Crystal; Symmetry; Theory; Remark; Formation energy from the elements [eV/atom]
ordered Mg0.5Zn0.5O; P3m1; vdW-DF-cx; -; -2.21
GaBNP; P-6m2; r2SCAN+D3(BJ); -; -0.10
Ba2PbHfO6; Fm-3m; PW91; -; -2.61
Ta3Mo3Ga2C4; P3m1; GGA-PBE; doubtful: it includes the strain energy of another functional's geometry; -0.40
LuScO2Br2; P4mm; GGA-PBEsol; doubtful: it includes the strain energy of another functional's geometry; -2.97
LiCuBr2; P4/mmm; SevenNet-l3i5 (machine-learned potential); -; -0.87
Ti3W2Al11; P4mm; r²SCAN; doubtful: it includes the strain energy of another functional's geometry; -0.32
EuZn3; Fm-3m; GGA-PBEsol; -; -0.22